{"compound": "InGaZnO4 in the amorphous phase", "system": "O atom (bonded to 2 In and 2 Zn; 3.10 Å from the defect) at interstitial H (charge -1; as H on metal; nearest metals Zn at 1.6 Å, Zn at 1.7 Å, Zn at 3.0 Å, Ga at 3.1 Å and Zn at 3.2 Å)", "method": "r2SCAN", "remark": "such values missed their lab check; a learned potential made the glass; usually not the lowest form at this charge", "quadrupole coupling C_Q of ¹⁷O [MHz]": -3.07, "field-gradient asymmetry η": 0.04}
{"compound": "a-In–Ga–Zn–O with cation ratio In:Ga:Zn = 4:1:1", "system": "O atom (bonded to 3 In and 1 Zn at 1.95 to 2.25 Å), pristine structure from quench run 1", "method": "r2SCAN with semicore states", "remark": "such values missed their lab check; a learned potential made the glass", "quadrupole coupling C_Q of ¹⁷O [MHz]": -1.86}
{"compound": "a-In–Ga–Zn–O with cation ratio In:Ga:Zn = 3:1:2", "system": "O atom (bonded to 2 In and 1 Zn at 2.00 to 2.18 Å), pristine structure from quench run 5", "method": "HSE06 on r2SCAN geometries", "remark": "such values missed their lab check; a learned potential made the glass", "quadrupole coupling C_Q of ¹⁷O [MHz]": 4.74}
{"compound": "a-In–Ga–Zn–O with cation ratio In:Ga:Zn = 1:4:1", "system": "O atom (bonded to 2 In and 1 Ga; 2.78 Å from the defect) at interstitial H (charge -1; as H on metal; nearest metals In at 1.9 Å, In at 2.0 Å, Zn at 2.8 Å, In at 2.9 Å and Ga at 3.2 Å)", "method": "r2SCAN", "remark": "such values missed their lab check; a learned potential made the glass; usually not the lowest form at this charge", "quadrupole coupling C_Q of ¹⁷O [MHz]": 4.97, "field-gradient asymmetry η": 0.88}
{"compound": "a-In–Ga–Zn–O with cation ratio In:Ga:Zn = 2:2:1", "system": "O atom (bonded to 2 In and 1 Ga; 3.39 Å from the defect) at interstitial H (charge -1; as a hydroxyl; nearest metals Zn at 2.4 Å, Ga at 2.5 Å, In at 2.5 Å, In at 3.0 Å and Ga at 3.2 Å)", "method": "r2SCAN", "remark": "such values missed their lab check; a learned potential made the glass; it may ionize in a larger cell; metals trap two of the electrons, and in HSE06 such forms are almost never as stable as charge +1", "quadrupole coupling C_Q of ¹⁷O [MHz]": 5.37, "field-gradient asymmetry η": 0.42}
{"compound": "amorphous In-Ga oxide (In:Ga = 1:2)", "system": "O atom (bonded to 2 In and 1 Ga; 2.73 Å from the defect) at an O vacancy (charge 0; the missing O was bonded to 2 In and 1 Ga; nearest metals Ga at 1.6 Å, In at 1.9 Å, In at 2.4 Å, Ga at 3.0 Å and Ga at 3.4 Å)", "method": "LAK on r2SCAN geometries", "remark": "such values missed their lab check; a learned potential made the glass", "quadrupole coupling C_Q of ¹⁷O [MHz]": 5.95}
{"compound": "a-In–Ga–Zn–O with cation ratio In:Ga:Zn = 1:1:2", "system": "O atom (bonded to 3 In; 3.39 Å from the defect) at an O vacancy holding one H (charge -1; as H on metal; the missing O was bonded to 1 In, 1 Ga and 2 Zn; nearest metals Zn at 1.9 Å, Zn at 1.9 Å, In at 2.5 Å, Ga at 2.9 Å and In at 3.4 Å)", "method": "r2SCAN", "remark": "such values missed their lab check; a learned potential made the glass; it may ionize in a larger cell; metals trap two of the electrons, and in HSE06 such forms are almost never as stable as charge +1; includes a lasting rearrangement of the glass", "quadrupole coupling C_Q of ¹⁷O [MHz]": 3.83, "field-gradient asymmetry η": 0.59}
{"compound": "amorphous indium-gallium oxide (1:5 In:Ga)", "system": "O atom (bonded to 1 In and 2 Ga at 1.87 to 2.11 Å) (the lower in coupling of 2 such), pristine structure from quench run 1", "method": "HSE06 on r2SCAN geometries", "remark": "such values missed their lab check; a learned potential made the glass", "quadrupole coupling C_Q of ¹⁷O [MHz]": 4.42}
{"compound": "a-In–Ga–Zn–O with cation ratio In:Ga:Zn = 5:1:6", "system": "O atom (bonded to 1 In and 3 Zn at 1.93 to 2.11 Å), pristine structure from quench run 3", "method": "HSE06 on r2SCAN geometries", "remark": "such values missed their lab check; a learned potential made the glass", "quadrupole coupling C_Q of ¹⁷O [MHz]": 1.04}
{"compound": "a-In–Ga–Zn–O with cation ratio In:Ga:Zn = 1:2:1", "system": "O atom (bonded to 2 In and 1 Ga at 1.81 to 2.11 Å) (the higher in coupling of 2 such), pristine structure from quench run 2", "method": "r2SCAN", "remark": "such values missed their lab check; a learned potential made the glass", "quadrupole coupling C_Q of ¹⁷O [MHz]": 5.50, "field-gradient asymmetry η": 0.59}
{"compound": "a-In–Ga–Zn–O with cation ratio In:Ga:Zn = 5:1:3", "system": "O atom (bonded to 3 In and 1 Zn; 3.26 Å from the defect) at an O vacancy (charge 0; the missing O was bonded to 2 In and 2 Zn; nearest metals In at 1.4 Å, Zn at 1.8 Å, Zn at 2.6 Å, In at 2.6 Å and Zn at 3.1 Å)", "method": "HSE06 on r2SCAN geometries", "remark": "such values missed their lab check; a learned potential made the glass; the sign means little, as η is near 1", "quadrupole coupling C_Q of ¹⁷O [MHz]": 2.06}
{"compound": "In2O3 in the amorphous phase", "system": "O atom (bonded to 3 In; to 4 In without the defect; 3.90 Å from the defect) at an O vacancy (charge +2; the missing O was bonded to 4 In; nearest metals In at 2.1 Å, In at 2.2 Å, In at 2.3 Å, In at 2.7 Å and In at 3.5 Å)", "method": "LAK on r2SCAN geometries", "remark": "such values missed their lab check; a learned potential made the glass; the structure isn't a minimum in HSE06; includes a lasting rearrangement of the glass", "quadrupole coupling C_Q of ¹⁷O [MHz]": -1.91}
{"compound": "amorphous In-Ga-Zn oxide (In:Ga:Zn = 2:1:2)", "system": "O atom (bonded to 1 In, 1 Ga and 2 Zn; 2.51 Å from the defect) at an O vacancy (charge 0; the missing O was bonded to 2 In and 2 Zn; nearest metals Zn at 1.6 Å, Zn at 1.7 Å, In at 1.9 Å, In at 2.6 Å and Ga at 3.4 Å)", "method": "r2SCAN", "remark": "such values missed their lab check; a learned potential made the glass", "quadrupole coupling C_Q of ¹⁷O [MHz]": -2.47, "field-gradient asymmetry η": 0.26}